DFT results

When Si₂Cl₆/CoSi₂(111), clean surface, Si-Co-Si trilayer termination (adsorbed as the whole molecule, 0.91 per square nanometre) is calculated with r²SCAN+rVV10 (remark: at best metastable, as a reacted form is lower in r2SCAN+rVV10), the net charge of the adsorbed species by Bader partitioning is -0.05 e and the adsorption-induced work function change is -0.13 eV.
We ran r²SCAN + Boltzmann transport with a constant mean free path on RhSn4 (space group I41/acd) (r2SCAN structure) (remark: this method missed its lab check; a component's sign depends on the scattering that is assumed; the bands' parts of the mean Hall coefficient nearly cancel, so unequal scattering could change even its sign) and found that its weak-field ordinary Hall coefficient at 295 K with the magnetic field along the a axis is 2.05 ×10⁻¹⁰ m³/C, its low-field ordinary Hall coefficient RH at 295 K for B ∥ c is -2.04 ×10⁻¹⁰ m³/C and its direction-averaged ordinary low-field Hall coefficient RH at 295 K (negative for electrons) is 0.687 ×10⁻¹⁰ m³/C.
When the reaction SiCl3OCH(CH3)2* → SiCl2OCH(CH3)2* + Cl* on Si/Ti-terminated C54-TiSi2(131) (axes a < b < c) is calculated with harmonic transition-state theory on optB88-vdW//rev-vdW-DF2 (remark: the same calculation in rev-vdW-DF2 missed its lab check on barriers), the base-10 logarithm of the forward reaction rate constant in s⁻¹ at 200 °C is 11.4, the base-10 logarithm of the forward reaction rate constant in s⁻¹ at 300 °C is 11.6, the base-10 logarithm of the forward reaction rate constant in s⁻¹ at 400 °C is 11.8, the log10 of the site-normalized backward rate constant in s⁻¹ at unit coverages, 300 °C is -9.8 and the log10 of the reactive sticking coefficient at 300 °C is 0.0.
When 12.5% Ge-substituted polar orthorhombic ZrO₂ (Pca21) with layer-by-layer dopant filling of adjacent cation planes normal to a (relaxed lattice, Zr₂₈Ge₄O₆₄ simulation cell) is calculated with r²SCAN (remark: not checked against measurements), the ε∞ (mean) is 4.96.
We ran HSE on Al on Ti's site next to a vacancy of O in anatase TiO2 (space group I41/amd) (charge +2, spin 1/2, about C1 symmetry, nucleus: O with 3 Ti at 1.90 to 2.03 Å, 2.7 Å from the atom with the most spin) (remark: the defect's images may have set the spin's place; the sign means little, as η is near 1) and found that its e²qQ/h for ¹⁷O is -1.08 MHz and its asymmetry of the EFG tensor is 0.97.
We ran rev-vdW-DF2//r²SCAN+rVV10 on the reaction O-SiH(NMe2)2* + NH2 → O-SiH(NMe2)(NMeCH2)* + NH3 (hydrogen abstraction by a radical; following O-H* + SiH(NMe2)3 → O-SiH(NMe2)2* + HNMe2; the grafted Si is bonded to one O of the surface) on α-cristobalite SiO₂(101) with a single-silanol density of 4.9 nm⁻² (lateral cell size 1.63 nm²) (remark: not checked against measurements) and found that its ΔE_rxn (separated reactants → separated products) is -0.78 eV, its reaction energy from isolated reactants to adsorbed products (before desorption) is -0.95 eV and its E_des of the gas-phase product is 0.17 eV.
We ran DD-PBE0 on HSE06 geometries on a vacancy of O in monoclinic ZrO2 (space group P21/c) (charge +1, spin 1/2, on the O site with 3 Zr at a mean 2.09 Å, about C1 symmetry, nucleus: Zr with 6 O at 2.04 to 2.26 Å, with the most spin) (remark: hardly checked against measurements for such a metal; the orbital term is left out, and may be large; the isotropic part lacks core polarization) and found that its axial hyperfine parameter b of ⁹¹Zr (defined by A∥ = a + 2b) is -13.4 MHz.
When the reaction H* + H* → H2(g) (recombinative desorption) at the two atoms of one dimer (Si-H and Si-H) on otherwise Cl-covered Si(001) with a (2×1) reconstruction (lateral cell area of 2.36 nm²) is calculated with transition-state theory on rev-vdW-DF2//r²SCAN+rVV10 (remark: r2SCAN+rVV10 missed its lab check on barriers), the log10 of k in 1/s for the activated step at a temperature of 400 °C is -4.8, the log10 of k in 1/s for the activated step at a temperature of 600 °C is -0.6, the log10 of k in 1/s for the activated step at a temperature of 800 °C is 2.0 and the log10 of k in 1/s for the activated step at a temperature of 1000 °C is 3.8.
We ran PBEsol ΔSCF on HSE06 geometries on an O atom (bonded to 3 Si at 1.76 to 1.84 Å; 2.8 Å from the defect's centre; 2.9 Å into the amorphous SiO2 from the interface at the Ga face (0001) of GaN) at an O vacancy (charge +2; 4.4 Å into the amorphous SiO2 from the interface at the Ga face (0001) of GaN) in a stack of SiO₂ on polar-face GaN (remark: atoms' shifts narrowly missed their lab check; one small model of the interface; includes a wider rearrangement of the stack; atoms move off their sites; the defect has rebonded away from its first site) and found that its O 1s chemical shift relative to the same atom in the absence of the defect is 2.21 eV, its O 1s binding-energy shift excluding final-state screening, vs. the same atom with no defect is 2.38 eV and its core-hole screening contribution to the O 1s shift with respect to the same atom in the absence of the defect is -0.17 eV.
We ran one-shot HSE06 on r²SCAN+rVV10 orbitals and geometries on a substrate-free alpha-Al₂O₃ film (R3̄c corundum) with (112̄0) orientation and 6 layers of cations (Miller indices referred to a 4.8 × 4.8 × 13.0 Å cell, 4 HF adsorbed per 36 Å² surface cell on each side) (remark: not checked against measurements; some molecules are loosely bound and turn easily; sensitive to the arrangement of H; the k-mesh can miss a band edge) and found that its E_vac − E_CBM(bulk) averaged over both faces is 0.72 eV.
When an O atom (bonded to 1 In, 1 Ga and 2 Zn; 3.13 Å from the defect) at an O vacancy holding two H (charge +2; as one H on metal and a hydroxyl; the missing O was bonded to 1 In, 1 Ga and 1 Zn; nearest metals Ga at 1.8 Å, In at 2.4 Å, Zn at 2.5 Å, Zn at 3.0 Å and Ga at 3.6 Å) in InGaZnO₄ in the amorphous phase is calculated with LAK on r²SCAN geometries (remark: such values missed their lab check; a learned potential made the glass), the electric quadrupole coupling constant C_Q of the O-17 nucleus is 3.56 MHz.
We ran HSE06 ΔSCF on a C atom (bonded to 1 C at 1.65 Å and 3 Si at 1.92 to 1.93 Å; bonded to the added C; 6.3 Å into the 4H-SiC from the interface at the Si face (0001) of 4H-SiC) at C on Si's site (charge 0; 5.8 Å into the 4H-SiC from the interface at the Si face (0001) of 4H-SiC) in a stack of nitrided 4H-SiC/SiO₂ stack with (0001) and (000-1) interfaces (remark: atoms' shifts narrowly missed their lab check; one small model of the interface) and found that its shift in the carbon 1s core-electron binding energy from its mean inside the pristine 4H-SiC is 0.67 eV.
When the aqueous cleavage of the Si-O bond of Si(OH)3-OAs(OH)2 (a cluster model of arsenic-doped oxide) by acid hydrolysis with H3O⁺ (3 additional explicit water molecules, 1 M etchant, associative mechanism) is calculated with r²SCAN-D4/SMD//B3LYP-D4 (remark: this method missed its lab check; probably too high, as the hydronium must stay beside the bond), the Gibbs free energy of activation ΔG‡ at 25 °C for the greatest climb from the reactants or any previously reached minimum is 72.4 kJ mol⁻¹ and the common logarithm of the transition-state theory (TST) rate per bond per second in 1 molar etchant at 25 °C is 0.1.
When the nickel interstitial (Niᵢ) in As₂Se₃ (space group C2/m) (atoms exchanged with reservoirs of the pure elements) is calculated with HSE (remark: a lower state may be missing; a hybrid suits this metal reservoir poorly; not checked against measurements), the formation energy (EF = Eg/2) is -0.08 eV, the ground-state defect charge for EF − EV = Eg/2 is 1 e, the energy of formation for net charge +2 with the electron chemical potential at the VBM is -0.99 eV, the energy of formation for net charge +1 with the electron chemical potential at the VBM is -0.59 eV and the energy of formation for net charge 0 with the electron chemical potential at the VBM is 0.27 eV.
When a Ga atom (bonded to 4 O; 3.25 Å from the defect) at an O vacancy (charge +2; the missing O was bonded to 1 In, 1 Ga and 2 Zn; nearest metals Zn at 2.3 Å, In at 2.7 Å, Zn at 2.7 Å, Ga at 2.9 Å and Ga at 3.3 Å) in amorphous In-Ga-Zn oxide (In:Ga:Zn = 3:1:2) is calculated with LAK on r²SCAN geometries (remark: such values missed their lab check; a learned potential made the glass), the ⁷¹Ga quadrupolar coupling constant C_Q is 11.7 MHz.
When Mo interstitial in amorphous SiBCN with an H content of 8% (+4 charge state, Fermi level at the middle of the gap, averaged over supercells using the most stable site in each) is calculated with PBEsol on r²SCAN geometries (remark: not checked against measurements; the glass is a bond-switching model; the guest binds to a flaw of the glass in some cells; the glass settled further in some cells; this method may prefer other sites), the formation energy with μ_Mo = E(bulk Mo) is 5.36 eV and the solution energy relative to a free Mo atom is -1.76 eV.